DFT results

* MoCrC in Pna2<sub>1</sub>, no. 33: r2SCAN bulk modulus 223 GPa
* KNb2CTe2 in P-3m1: r2SCAN bulk modulus 81 GPa
* Ta4NbAs2P3 in P63/mmc: r2SCAN bulk modulus 196 GPa
* Li<sub>2</sub>Ti<sub>2</sub>NbF<sub>15</sub> in I4/m, no. 87: r2SCAN+rVV10 bulk modulus 31 GPa
* HfZrO<sub>2</sub>F<sub>4</sub> in C2, no. 5: r2SCAN bulk modulus 139 GPa
* VO(PO<sub>4</sub>) in P4/nmm, no. 129: r2SCAN+rVV10 bulk modulus 78 GPa
* Li<sub>2</sub>CdGe in P6<sub>3</sub>/mmc, no. 194: r2SCAN bulk modulus 41 GPa
* monoclinic Ag<sub>2</sub>CO<sub>3</sub>: r2SCAN+rVV10 bulk modulus 75 GPa